Simulation summary

Within HSEsol, rock-salt CaPo is found to have a net magnetic moment μ of 0.0 μB/atom.
Within linear response in r2SCAN, Ga₄SmCa in F-43m is found to have an electron-phonon coupling parameter λel-ph of 0.55.